Pd20Te7 (space group R-3), (11-20) surface by r²SCAN → surface formation energy 0.78 J m-2
SiAs2O5(001) surface (space group Pbcm) by r²SCAN → surface formation energy 0.06 J m-2
LuSc2WRu4 intermetallic (space group R-3m), (0001)-oriented surface by r²SCAN → surface formation energy 2.15 J m-2
PtTe (platinum telluride) (space group P63/mmc), (10-11)-oriented surface by r²SCAN → surface formation energy 0.38 J m-2
CaInN (space group P63mc), (10-11) surface by r²SCAN (remark: may be polar) → surface formation energy 0.97 J m-2
Na2Li2Sr2CaSi2N6(011) surface (space group P1) by r²SCAN (remark: may be polar) → surface formation energy 0.92 J m-2
Cu2Hg2CdBe3Al2Te10(150) surface (space group C2) by r2SCAN+rVV10 → surface formation energy 0.48 J m-2
RhCuAl2 (space group Fm-3m), (331) surface by r²SCAN → surface formation energy 1.58 J m-2
NaSiSe2(001) surface (space group P2/c) by r2SCAN+rVV10 → surface formation energy 0.48 J m-2
Zn2SnSiP4(100) surface (space group I-4) by r²SCAN → surface formation energy 0.97 J m-2
Sc7N9 (scandium nitride) (space group P4/mmm), (001)-oriented surface by r²SCAN → surface formation energy 0.17 J m-2
Nb4C3 (space group C2/c), (22-1) surface by r2SCAN+rVV10 → surface formation energy 2.93 J m-2
Be2BPN4(100) surface (space group I-4) by GGA-PBEsol → surface formation energy 3.74 J m-2
Ta19Pt3Zn8 intermetallic (space group Cm), (021)-oriented surface by r²SCAN → surface formation energy 2.42 J m-2
BiSb2Te4(0001) surface (space group R-3m) by r2SCAN+rVV10 → surface formation energy 0.19 J m-2
Ca4TiN4 (calcium titanium nitride) (space group P-1), (10-1)-oriented surface by r²SCAN → surface formation energy 1.14 J m-2
beta-BaZn2As2(102) surface by r2SCAN+rVV10 → surface formation energy 0.70 J m-2
HfTa2Fe2CuInSb2 (space group Imm2), (021) surface, no spin by r²SCAN (remark: may be polar) → surface formation energy 2.04 J m-2
TiGe2O6(110) surface (space group Pbcn) by r²SCAN → surface formation energy 1.29 J m-2
MnAl (space group P-1), (100) surface by r²SCAN → surface formation energy 1.70 J m-2
Sr2GaNbO6 (strontium gallium niobium oxide) (space group I4/m), (110)-oriented surface by r²SCAN → surface formation energy 1.29 J m-2
D03 Ta3W (space group Fm-3m), (110) surface by r²SCAN → surface formation energy 2.79 J m-2
Ba2Ir intermetallic (space group P63/mmc), (11-22)-oriented surface by r2SCAN+rVV10 → surface formation energy 0.27 J m-2
ZnCo2N2 (zinc cobalt nitride) (space group P-3m1), (01-11)-oriented surface, NM calculation by r²SCAN → surface formation energy 0.88 J m-2